Al in place of Hf paired with a vacancy of O at the 180° domain wall on (100) in polar orthorhombic (Pca21) Hf0.5Zr0.5O2 (with the tetragonal pattern reversed and the polar layers in register, cations ordered in planes that alternate along c, charge +1, defect at (0, 0, 0) and (-0.25, -0.25, 0.25) of the non-polar parent's cell, 3-fold O site, one defect per 51 Å² of wall, wall moving with oxygen crossing the cation plane) was studied in r2SCAN+rVV10 (remark: not checked against measurements; the wall slides freely from some places; a well on the path isn't counted; uncorrected for its images' field, which can attract the wall), where its highest overall climb for the wall to pass the defect (easier direction) equals 0.969 eV and its highest overall climb for the wall to pass the defect (harder direction) equals 1.096 eV.
Within r2SCAN on r2SCAN+rVV10 geometries, an O vacancy at the 180° domain wall on (100) in polar orthorhombic (Pca2₁) ZrO2 (with the tetragonal pattern reversed and the polar layers in register, charge +2, defect at (0.25, 0.25, 0.25) of the non-polar parent's cell, 4-fold O site, one defect per 51 Å² of wall, wall moving with oxygen crossing the cation plane) (remark: not checked against measurements; the wall slides freely from some places; uncorrected for its images' field, which can attract the wall) is found to have a highest overall climb for the wall to pass the defect (easier direction) of 0.429 eV and a highest overall climb for the wall to pass the defect (harder direction) of 0.430 eV.
Sc_Al–Sc_Al pair at the 180° (11-20) domain wall in wurtzite AlN (the armchair inversion boundary, charge 0, defect at (0.333, 0.667, 0) and (-0.667, -0.333, 0) of the non-polar parent's cell, one defect per 107 Å² of wall, wall moving held flat) was studied in HSE06 on r2SCAN+rVV10 geometries (remark: not checked against measurements), where its highest overall climb for the wall to pass the defect (easier direction) equals 2.137 eV, its highest overall climb for the wall to pass the defect (harder direction) equals 2.138 eV and its barrier for the same area of wall without the defect equals 2.017 eV.
Within r2SCAN on r2SCAN+rVV10 geometries, La in place of Hf paired with a vacancy of O at the 180° domain wall on (110) in polar orthorhombic (Pca21) HfO2 (with the tetragonal pattern reversed and the polar layers in register, charge +1, defect at (0, 0, 0) and (0.25, -0.25, 0.25) of the non-polar parent's cell, 3-fold O site, one defect per 73 Å² of wall, wall moving with oxygen crossing the cation plane) (remark: not checked against measurements; the wall slides freely from some places; depends on the cell's width; uncorrected for its images' field, which can attract the wall) is found to have a highest overall climb for the wall to pass the defect (easier direction) of 1.436 eV and a highest overall climb for the wall to pass the defect (harder direction) of 1.437 eV.
paired Y_Hf and V_O at the 180° DW on (100) in o-HfO2 (Pca2_1) (with the tetragonal pattern reversed and the polar layers in register, charge +1, defect at (0, 0, 0) and (0.25, -0.25, -0.25) of the non-polar parent's cell, 3-fold O site, one defect per 51 Å² of wall, wall moving with oxygen crossing the cation plane) was studied in r2SCAN+rVV10 (remark: not checked against measurements; the defect changes its form as the wall passes; a layer can be half reversed, so the wall's places are only nominal; the wall slides freely from some places; uncorrected for its images' field, which can attract the wall), where its highest overall climb for the wall to pass the defect (easier direction) equals 1.134 eV and its highest overall climb for the wall to pass the defect (harder direction) equals 1.334 eV.
Within r2SCAN on r2SCAN+rVV10 geometries, paired Al_Zr and V_O at the 180° DW on (100) in o-ZrO2 (Pca2_1) (with the tetragonal pattern kept and the polar layers in register, charge +1, defect at (0, 0, 0) and (0.25, -0.25, 0.25) of the non-polar parent's cell, 3-fold O site, one defect per 51 Å² of wall, wall moving with oxygen staying in its cation tetrahedron) (remark: not checked against measurements; the defect partly reverses its neighbours; the wall slides freely from some places; the fixed cell favours places midway through a step; depends on the cell's width; only estimated from the clean wall's barrier; uncorrected for its images' field, which can attract the wall) is found to have a highest overall climb for the wall to pass the defect (easier direction) of 0.353 eV and a highest overall climb for the wall to pass the defect (harder direction) of 0.548 eV.
N in place of O at the head-to-tail 90° domain wall on (011) in polar orthorhombic (Pca21) Hf0.5Zr0.5O2 (a twin that exchanges b and c, by the operation (a,c,b), cations ordered in planes that alternate along a, charge -1, defect at (0.25, 0.75, 0.75) of the non-polar parent's cell, 3-fold O site, one defect per 75 Å² of wall, wall moving with oxygen staying in its cation tetrahedron) was studied in PBEsol on r2SCAN+rVV10 geometries (remark: not checked against measurements; the periodic cell distorts the wall's potential step; the wall slides freely from some places; uncorrected for its images' field, which can attract the wall), where its highest overall climb for the wall to pass the defect (easier direction) equals 0.182 eV and its highest overall climb for the wall to pass the defect (harder direction) equals 0.212 eV.
Within r2SCAN+rVV10, Y in place of Zr paired with a vacancy of O at the 180° domain wall on (010) in polar orthorhombic (Pca21) ZrO2 (with the tetragonal pattern reversed and the polar layers in register, which is locally Pbca, charge +1, defect at (0, 0, 0) and (-0.25, -0.25, -0.25) of the non-polar parent's cell, 3-fold O site, one defect per 54 Å² of wall, wall moving with oxygen crossing the cation plane) (remark: not checked against measurements; a lower path may be missing; a well on the path isn't counted; uncorrected for its images' field, which can attract the wall) is found to have a highest overall climb for the wall to pass the defect (easier direction) of 0.765 eV and a highest overall climb for the wall to pass the defect (harder direction) of 1.479 eV.
Within LDA on r2SCAN+rVV10 geometries, Ta in place of Hf paired with N in place of O at the 180° domain wall on (010) in polar orthorhombic (Pca21) HfO2 (with the tetragonal pattern kept and the polar layers in register, charge 0, defect at (0, 0, 0) and (0.25, -0.25, 0.25) of the non-polar parent's cell, 3-fold O site, one defect per 53 Å² of wall, wall moving with oxygen staying in its cation tetrahedron) (remark: not checked against measurements) is found to have a highest overall climb for the wall to pass the defect (easier direction) of 0.299 eV, a highest overall climb for the wall to pass the defect (harder direction) of 0.773 eV and a barrier for the same area of wall without the defect of 0.191 eV.
Within r2SCAN+rVV10, Al substituting for Hf at the 180° domain wall on (100) in ferroelectric orthorhombic (Pca2_1) HfO2 (with the tetragonal pattern reversed and the polar layers in register, charge -1, defect at (0, 0, 0) of the non-polar parent's cell, one defect per 51 Å² of wall, wall moving with oxygen crossing the cation plane) (remark: not checked against measurements; the wall slides freely from some places; uncorrected for its images' field, which can attract the wall) is found to have a highest overall climb for the wall to pass the defect (easier direction) of 0.394 eV and a highest overall climb for the wall to pass the defect (harder direction) of 0.540 eV.
Within r2SCAN+rVV10, a proton bound to O at the head-to-tail 90° domain wall on (101) in tetragonal PbTiO3 (charge +1, defect at (0.5, 0.5, 0) of the non-polar parent's cell, one defect per 89 Å² of wall) (remark: not checked against measurements; the periodic cell distorts the wall's potential step; uncorrected for its images' field, which can attract the wall; a lower bound) is found to have a highest overall climb for the wall to pass the defect (easier direction) of 0.175 eV and a highest overall climb for the wall to pass the defect (harder direction) of 0.204 eV.
Within HSE06 on r2SCAN+rVV10 geometries, Ti substituting for Zr at the 180° domain wall on (010) in ferroelectric orthorhombic (Pca2_1) ZrO2 (with the tetragonal pattern kept and the polar layers in register, charge 0, defect at (0, 0, 0) of the non-polar parent's cell, one defect per 54 Å² of wall, wall moving with oxygen staying in its cation tetrahedron) (remark: not checked against measurements) is found to have a highest overall climb for the wall to pass the defect (easier direction) of 0.262 eV, a highest overall climb for the wall to pass the defect (harder direction) of 0.265 eV and a barrier for the same area of wall without the defect of 0.041 eV.
tetragonal PbTiO3 with Zr replacing Ti at a head-to-tail 90° (101) domain wall (charge 0, defect at (0.5, 0.5, 0.5) of the non-polar parent's cell, one defect per 89 Å² of wall) was studied in r2SCAN on r2SCAN+rVV10 geometries (remark: not checked against measurements; a lower bound), where its highest overall climb for the wall to pass the defect (easier direction) equals 0.171 eV, its highest overall climb for the wall to pass the defect (harder direction) equals 0.172 eV and its barrier for the same area of wall without the defect equals 0.047 eV.
an O vacancy at the 180° domain wall on (010) in polar orthorhombic (Pca2₁) Hf0.5Zr0.5O2 (with the tetragonal pattern kept and the polar layers in register, cations ordered in planes that alternate along c, at +1% biaxial strain across the polar axis, charge +2, defect at (0.25, 0.75, 0.25) of the non-polar parent's cell, 3-fold O site, one defect per 53 Å² of wall, wall moving with oxygen staying in its cation tetrahedron) was studied in LDA on r2SCAN+rVV10 geometries (remark: not checked against measurements; the periodic cell distorts the wall's potential step; the wall slides freely from some places; uncorrected for its images' field, which can attract the wall), where its highest overall climb for the wall to pass the defect (easier direction) equals 0.695 eV and its highest overall climb for the wall to pass the defect (harder direction) equals 0.700 eV.
an B_Al + O_N complex at the (11-20)-plane 180° domain wall in wurtzite AlN (the armchair inversion boundary, charge +1, defect at (0.333, 0.667, 0) and (-0.333, 0.333, 0) of the non-polar parent's cell, one defect per 107 Å² of wall, wall moving held flat) was studied in LDA on r2SCAN+rVV10 geometries (remark: not checked against measurements; uncorrected for its images' field, which can attract the wall), where its highest overall climb for the wall to pass the defect (easier direction) equals 2.664 eV and its highest overall climb for the wall to pass the defect (harder direction) equals 2.900 eV.
Si substituting for Hf at the 180° domain wall on (010) in ferroelectric orthorhombic (Pca2_1) HfO2 (with the tetragonal pattern kept and the polar layers in register, charge 0, defect at (0, 0, 0) of the non-polar parent's cell, one defect per 53 Å² of wall, wall moving with oxygen staying in its cation tetrahedron) was studied in r2SCAN on r2SCAN+rVV10 geometries (remark: not checked against measurements; the wall slides freely from some places), where its highest overall climb for the wall to pass the defect (easier direction) equals 1.180 eV and its highest overall climb for the wall to pass the defect (harder direction) equals 1.180 eV.
Within r2SCAN+rVV10, Sc_Ga–V_N complex at the 180° (21-30) domain wall in wurtzite GaN (an IDB* with a kink every 2½ cells, whose step moves those kinks, charge +1, defect at (0.333, 0.667, 0) and (-0.333, 0.333, 0) of the non-polar parent's cell, one defect per 87 Å² of wall) (remark: not checked against measurements; uncorrected for its images' field, which can attract the wall) is found to have a highest overall climb for the wall to pass the defect (easier direction) of 1.624 eV and a highest overall climb for the wall to pass the defect (harder direction) of 1.626 eV.
Mg in place of Hf at the 180° domain wall on (010) in polar orthorhombic (Pca21) Hf0.5Zr0.5O2 (with the tetragonal pattern kept and the polar layers in register, cations ordered in planes that alternate along c, charge -2, defect at (0, 0, 0) of the non-polar parent's cell, one defect per 53 Å² of wall, wall moving with oxygen staying in its cation tetrahedron) was studied in PBEsol on r2SCAN+rVV10 geometries (remark: not checked against measurements; the wall slides freely from some places; uncorrected for its images' field, which can attract the wall), where its highest overall climb for the wall to pass the defect (easier direction) equals 0.370 eV and its highest overall climb for the wall to pass the defect (harder direction) equals 0.375 eV.
Within r2SCAN+rVV10, a vacancy of O at the head-to-tail 90° domain wall on (101) in tetragonal PbTiO3 (charge +2, defect at (0.5, 0.5, 0) of the non-polar parent's cell, one defect per 89 Å² of wall) (remark: not checked against measurements; the periodic cell distorts the wall's potential step; uncorrected for its images' field, which can attract the wall; a lower bound) is found to have a highest overall climb for the wall to pass the defect (easier direction) of 0.207 eV and a highest overall climb for the wall to pass the defect (harder direction) of 0.471 eV.